Computed values

K2MgHfS4 in #10 | r2SCAN shifted to the HSE06 gap | theoretical absorption onset relative to the band gap 0.06 eV | photon energy at which the direct absorption coefficient reaches 10 μm⁻¹ 3.64 eV | direct-transition absorption coefficient α(589 nm) 0.00 per μm | ideal solar conversion efficiency of a 0.5 micron thick PV cell without phonon-assisted absorption 12.3 %
NaMgIrH4 in #11 | r2SCAN shifted to the HSE06 gap | theoretical absorption onset relative to the band gap 0.95 eV | photon energy at which the direct absorption coefficient reaches 10 μm⁻¹ 2.98 eV | direct-transition absorption coefficient α(589 nm) 0.00 per μm | ideal solar conversion efficiency of a 0.5 micron thick PV cell without phonon-assisted absorption 5.9 %
Sr3Ti2MoO9 in #12 | r2SCAN+U shifted to the HSE06 gap | theoretical absorption onset relative to the band gap 1.42 eV | photon energy at which the direct absorption coefficient reaches 10 μm⁻¹ 2.17 eV | direct-transition absorption coefficient α(589 nm) 2.5 per μm | ideal solar conversion efficiency of a 0.5 micron thick PV cell without phonon-assisted absorption 6.1 %
AlSiTe3 in P-31m | r2SCAN+rVV10 shifted to the HSE06 gap | theoretical absorption onset relative to the band gap 0.40 eV | photon energy at which the direct absorption coefficient reaches 10 μm⁻¹ 2.42 eV | direct-transition absorption coefficient α(589 nm) 1.3 per μm | ideal solar conversion efficiency of a 0.5 micron thick PV cell without phonon-assisted absorption 16.9 %
Ag2SiS3 in #14 | r2SCAN shifted to the HSE06 gap | theoretical absorption onset relative to the band gap 0.38 eV | photon energy at which the direct absorption coefficient reaches 10 μm⁻¹ 3.81 eV | direct-transition absorption coefficient α(589 nm) 0.00 per μm | ideal solar conversion efficiency of a 0.5 micron thick PV cell without phonon-assisted absorption 5.0 %
RbK5Bi2 in P3m1 | r2SCAN+rVV10 shifted to the HSE06 gap | theoretical absorption onset relative to the band gap 0.15 eV | photon energy at which the direct absorption coefficient reaches 10 μm⁻¹ 1.75 eV | direct-transition absorption coefficient α(589 nm) 36 per μm | ideal solar conversion efficiency of a 0.5 micron thick PV cell without phonon-assisted absorption 12.6 %
YBi3S6 in #11 | r2SCAN+rVV10 shifted to the HSE06 gap | theoretical absorption onset relative to the band gap 0.36 eV | photon energy at which the direct absorption coefficient reaches 10 μm⁻¹ 2.71 eV | direct-transition absorption coefficient α(589 nm) 0.58 per μm | ideal solar conversion efficiency of a 0.5 micron thick PV cell without phonon-assisted absorption 16.1 %
CsCrSnS4 in Pm | r2SCAN+rVV10 shifted to the HSE06 gap | theoretical absorption onset relative to the band gap 0.58 eV | photon energy at which the direct absorption coefficient reaches 10 μm⁻¹ 3.21 eV | direct-transition absorption coefficient α(589 nm) 0.00 per μm | ideal solar conversion efficiency of a 0.5 micron thick PV cell without phonon-assisted absorption 8.6 %
NdDyS3 in #62 | r2SCAN shifted to the HSE06 gap (remark: 4f levels left out) | theoretical absorption onset relative to the band gap 0.53 eV | photon energy at which the direct absorption coefficient reaches 10 μm⁻¹ 3.03 eV | direct-transition absorption coefficient α(589 nm) 0.95 per μm | ideal solar conversion efficiency of a 0.5 micron thick PV cell without phonon-assisted absorption 13.2 %
RbAcSnS3 in #11 | r2SCAN+rVV10 shifted to the HSE06 gap | theoretical absorption onset relative to the band gap 0.13 eV | photon energy at which the direct absorption coefficient reaches 10 μm⁻¹ 2.67 eV | direct-transition absorption coefficient α(589 nm) 3.2 per μm | ideal solar conversion efficiency of a 0.5 micron thick PV cell without phonon-assisted absorption 23.3 %
CsKGeSe2S in C2/m | r2SCAN+rVV10 shifted to the HSE06 gap | theoretical absorption onset relative to the band gap 0.46 eV | photon energy at which the direct absorption coefficient reaches 10 μm⁻¹ 3.52 eV | direct-transition absorption coefficient α(589 nm) 0.00 per μm | ideal solar conversion efficiency of a 0.5 micron thick PV cell without phonon-assisted absorption 5.8 %
Ca6AsP2I3 in #12 | r2SCAN+rVV10 shifted to the HSE06 gap | theoretical absorption onset relative to the band gap 0.34 eV | photon energy at which the direct absorption coefficient reaches 10 μm⁻¹ 2.95 eV | direct-transition absorption coefficient α(589 nm) 0.00 per μm | ideal solar conversion efficiency of a 0.5 micron thick PV cell without phonon-assisted absorption 8.5 %
CuPt-ordered InGaAs2 in #160 | r2SCAN+rVV10 shifted to the HSE06 gap | theoretical absorption onset relative to the band gap 0.07 eV | photon energy at which the direct absorption coefficient reaches 10 μm⁻¹ 2.22 eV | direct-transition absorption coefficient α(589 nm) 7.9 per μm | ideal solar conversion efficiency of a 0.5 micron thick PV cell without phonon-assisted absorption 13.6 %
La2AuInSe5 in #36 | r2SCAN+rVV10 shifted to the HSE06 gap | theoretical absorption onset relative to the band gap 0.34 eV | photon energy at which the direct absorption coefficient reaches 10 μm⁻¹ 2.41 eV | direct-transition absorption coefficient α(589 nm) 2.1 per μm | ideal solar conversion efficiency of a 0.5 micron thick PV cell without phonon-assisted absorption 23.0 %
Bi9Si6O26 in #1 | r2SCAN shifted to the HSE06 gap | theoretical absorption onset relative to the band gap 0.12 eV | photon energy at which the direct absorption coefficient reaches 10 μm⁻¹ 5.25 eV | direct-transition absorption coefficient α(589 nm) 2.9 per μm | ideal solar conversion efficiency of a 0.5 micron thick PV cell without phonon-assisted absorption 18.3 %
MgMn3TiO8 in #12 | r2SCAN+U shifted to the HSE06 gap | theoretical absorption onset relative to the band gap 0.58 eV | photon energy at which the direct absorption coefficient reaches 10 μm⁻¹ 3.90 eV | direct-transition absorption coefficient α(589 nm) 0.00 per μm | ideal solar conversion efficiency of a 0.5 micron thick PV cell without phonon-assisted absorption 5.6 %
CsHgF4 in #15 | r2SCAN shifted to the HSE06 gap | theoretical absorption onset relative to the band gap 0.02 eV | photon energy at which the direct absorption coefficient reaches 10 μm⁻¹ 2.36 eV | direct-transition absorption coefficient α(589 nm) 0.00 per μm | ideal solar conversion efficiency of a 0.5 micron thick PV cell without phonon-assisted absorption 4.1 %
Cs4Cu2BiAs in #38 | r2SCAN+rVV10 shifted to the HSE06 gap | theoretical absorption onset relative to the band gap 0.22 eV | photon energy at which the direct absorption coefficient reaches 10 μm⁻¹ 2.07 eV | direct-transition absorption coefficient α(589 nm) 12 per μm | ideal solar conversion efficiency of a 0.5 micron thick PV cell without phonon-assisted absorption 23.4 %
La2GeI2 in R-3m | r2SCAN+rVV10 shifted to the HSE06 gap | theoretical absorption onset relative to the band gap 0.06 eV | photon energy at which the direct absorption coefficient reaches 10 μm⁻¹ 0.80 eV | direct-transition absorption coefficient α(589 nm) 20 per μm | ideal solar conversion efficiency of a 0.5 micron thick PV cell without phonon-assisted absorption 22.1 %
Cs2K2OBr2 in I4/mmm | r2SCAN+rVV10 shifted to the HSE06 gap | theoretical absorption onset relative to the band gap 0.18 eV | photon energy at which the direct absorption coefficient reaches 10 μm⁻¹ 4.58 eV | direct-transition absorption coefficient α(589 nm) 0.00 per μm | ideal solar conversion efficiency of a 0.5 micron thick PV cell without phonon-assisted absorption 7.7 %
KBaNbSe4 in P21/m | r2SCAN+rVV10 shifted to the HSE06 gap | theoretical absorption onset relative to the band gap 0.30 eV | photon energy at which the direct absorption coefficient reaches 10 μm⁻¹ 2.91 eV | direct-transition absorption coefficient α(589 nm) 0.00 per μm | ideal solar conversion efficiency of a 0.5 micron thick PV cell without phonon-assisted absorption 7.3 %
BaPdO2 in #63 | r2SCAN shifted to the HSE06 gap | theoretical absorption onset relative to the band gap 0.32 eV | photon energy at which the direct absorption coefficient reaches 10 μm⁻¹ 3.93 eV | direct-transition absorption coefficient α(589 nm) 0.00 per μm | ideal solar conversion efficiency of a 0.5 micron thick PV cell without phonon-assisted absorption 7.3 %
BaCdO2 in Pnma | r2SCAN shifted to the HSE06 gap | theoretical absorption onset relative to the band gap 0.48 eV | photon energy at which the direct absorption coefficient reaches 10 μm⁻¹ 3.69 eV | direct-transition absorption coefficient α(589 nm) 0.00 per μm | ideal solar conversion efficiency of a 0.5 micron thick PV cell without phonon-assisted absorption 6.8 %
Na2Sc2NpSe6 in C2/m | r2SCAN+rVV10 shifted to the HSE06 gap | theoretical absorption onset relative to the band gap 0.21 eV | photon energy at which the direct absorption coefficient reaches 10 μm⁻¹ 2.94 eV | direct-transition absorption coefficient α(589 nm) 0.00 per μm | ideal solar conversion efficiency of a 0.5 micron thick PV cell without phonon-assisted absorption 11.2 %